Computed values

Ca3Ni3PdO8 (space group R-3m, #166); r2SCAN+U; net magnetization 0.00 μB/atom